According to HSE06 ΔSCF on r2SCAN geometries, the Li–F complex (Li_Ga–F_i) in gallium mononitride (charge -1, atom: Li with 1 F at 1.75 Å, 3 N at 1.95 to 2.03 Å and 3 Ga at 2.66 to 2.72 Å, part of the defect) (remark: such values missed their lab check, which had only other elements) has a Li 1s core-level binding energy shift relative to substitutional Li on the Ga site in charge state -2 of 0.89 eV.